With DFT (PBEsol), we obtain for rhombohedral CGe₂Si₂ in R3m a density of states N(E) averaged over approximately E_F ± 0.2 eV of 0.168 states/eV per atom.
Calculations on Ba3La in Pmm2 with DFT (r2SCAN) yield a density of states N(E) averaged over approximately E_F ± 0.2 eV of 1.730 states/eV per atom.
With DFT (LDA), we obtain for Sn2Si2CGe3 in Amm2 (-3% uniaxial strain along [001]) (remark: doubtful: the k-mesh, or the interpolation on it, may be too coarse) a density of states N(E) averaged over approximately E_F ± 0.2 eV of 0.151 states/eV per atom.
With DFT (PBEsol), we obtain for cubic LaYAuPd in F-43m (in the unit cell of LaYIrPd) a density of states N(E) averaged over approximately E_F ± 0.2 eV of 0.792 states/eV per atom, an average Fermi velocity of 4.545 10⁵ m/s, a free-carrier plasma energy averaged over all directions of 5.303 eV and an orientation-averaged ρλ product of 9.313 10⁻¹⁶ Ω m².
Calculations on cubic Fe₇Co in Im-3m with DFT (LDA) yield a density of states N(E) averaged over approximately E_F ± 0.2 eV of 1.037 states/eV per atom, a spin polarisation in the vicinity of the Fermi level of 19.50 % and a maximum local spin moment of 2.153 μ_B.
With DFT (LDA), we obtain for Pt3Ni2In in P4/mmm (remark: doubtful: the cells may be in different spin or electronic states, so their differences needn't come from the stated change) a density of states N(E) averaged over approximately E_F ± 0.2 eV of 1.226 states/eV per atom.
With DFT (r2SCAN), we obtain for ZrPt4Sn in F-43m a density of states N(E) averaged over approximately E_F ± 0.2 eV of 0.457 states/eV per atom.
Calculations on MnGa in P213 with DFT (r2SCAN) yield a density of states N(E) averaged over approximately E_F ± 0.2 eV of 0.555 states/eV per atom, a spin polarisation in the vicinity of the Fermi level of -69.29 % and a maximum local spin moment of 3.397 μ_B.
Calculations on tetragonal RuPdZn₂ in P4/mmm with MS-B86bl yield a density of states N(E) averaged over approximately E_F ± 0.2 eV of 0.836 states/eV per atom and an average Fermi velocity of 3.453 10⁵ m/s.
Calculations on rhombohedral Ca₂Rh₃As in R-3m (under biaxial strain of +1% in the (0001) plane) with HSE12s yield a density of states N(E) averaged over approximately E_F ± 0.2 eV of 0.398 states/eV per atom, a strain energy of 2.235 meV atom⁻¹ and a mean in-plane stress σ_∥ (positive = tensile) of 1.968 GPa.
With hybrid DFT (HSE06), we obtain for orthorhombic TaTi₃C₄ in Cmmm a density of states N(E) averaged over approximately E_F ± 0.2 eV of 0.159 states/eV per atom.
With DFT (LDA), we obtain for cubic Mg₂Pt₆C in Fm-3m a density of states N(E) averaged over approximately E_F ± 0.2 eV of 0.131 states/eV per atom.
With MS1, we obtain for trigonal Cu₃In₂ in P-3m1 a density of states N(E) averaged over approximately E_F ± 0.2 eV of 0.236 states/eV per atom.
Calculations on Zr2PdSi2 in P4/mbm with rSCAN yield a density of states N(E) averaged over approximately E_F ± 0.2 eV of 0.374 states/eV per atom.
With rev-vdW-DF2, we obtain for tetragonal Hf₂GaSb₃ in P-4m2 (in the unit cell of Hf₂SnSb₃) a density of states N(E) averaged over approximately E_F ± 0.2 eV of 0.476 states/eV per atom.
With r2SCAN-L, we obtain for tetragonal TaCoGe in P4/nmm (-0.75% uniaxial deformation along [001]) a density of states N(E) averaged over approximately E_F ± 0.2 eV of 0.402 states/eV per atom.